Computed values

formula  symmetry  case  theory  remark  γ_surf [J/m²]  measured
Al2Ge7Se (107)  I-4m2  -  r2SCAN+rVV10  -  1.10  -
calcium palladium oxide (CaPdO3)  Cmcm  (131) face  r2SCAN  -  1.62  -
Tb5O4F7 (100)  Aem2  -  r2SCAN  -  0.92  -
CuBe2BS4 (100)  Pmn2_1  -  r2SCAN  -  0.52  -
CsGeH3 (11-20)  R3m  -  r2SCAN+rVV10  -  0.16  -
Tl2PdAs4Se6S2 (130)  Cm  -  r2SCAN+rVV10  -  0.32  -
LuAu2ScSe2S2  Pmc21  (111) surface  r2SCAN  -  0.57  -
AcSeS (010)  Pnma  -  r2SCAN  -  0.63  -
lanthanum palladium arsenide (LaPdAs)  P6_3/mmc  (0001) face  r2SCAN  -  1.32  -
actinium bismuth oxide (Ac2BiO2)  Cmce  (312) face  r2SCAN  -  0.69  -
thallium mercury chloride (TlHg2Cl5)  P2_1/m  (10-2) face  r2SCAN+rVV10  -  0.23  -
Co2Fe4TeSe5  Pmm2  (011) surface  r2SCAN  may be polar  0.33  -
chalcopyrite MgSiAs2  I-42d  (110) surface  r2SCAN  -  0.73  -
mercury tungsten oxide (Hg2WO4)  Pc  (10-1) face  r2SCAN  may be polar  0.65  -
hafnium tantalum rhenium telluride (Hf4TaReTe4)  Cmmm  (010) face  r2SCAN+rVV10  -  0.25  -
RbBa3O2  Pmmn  (012) surface  r2SCAN  -  0.21  -
intermetallic WIrGa (331)  F-43m  -  r2SCAN  -  2.46  -
Li5Te4I (118)  I4/mmm  -  r2SCAN+rVV10  perhaps lowered by a distortion  0.09  -
CdPt3O6  Cmmm  (001) surface  r2SCAN  may be polar  1.79  -
Ag3TaTe4  P-43m  (311) surface  r2SCAN+rVV10  may be polar  0.55  -
hafnium tungsten rhenium nitride (HfWRe2N6)  C222_1  (001) face  r2SCAN  -  2.40  -
SiC (10-10)  P6_3/mmc  -  r2SCAN  -  2.49  SiC (hexagonal, P63mc): mean surface energy 3 J/m²
mercury cadmium telluride (Hg3CdTe4)  P-43m  (210) face  r2SCAN+rVV10  -  0.29  -
zirconium tin oxide (Zr3SnO8)  I-42m  (001) face  r2SCAN  -  1.29  -
intermetallic Co3PtBe4 (100)  P4/mmm  -  r2SCAN  -  2.29  -
ScHf3Be4Ge4  P-3m1  (11-28) surface  PBEsol  -  1.97  -
lanthanum indium selenide (LaInSe2)  Amm2  (015) face  r2SCAN+rVV10  -  0.77  -
scandium aluminum fluoride (ScAlF6)  R-3  (10-14) face  r2SCAN  -  0.98  -
copper mercury tin telluride (Cu2HgSnTe4)  I-4  (110) face  r2SCAN+rVV10  -  0.47  -
calcium tin telluride (CaSn4Te5)  P4/mmm  (100) face  r2SCAN+rVV10  -  0.37  -
intermetallic V2Mn5Co2Ga3 (312)  Immm  -  r2SCAN  -  1.79  -
Al3Si9O3N13  P63/m  (11-20) surface  r2SCAN  -  2.51  -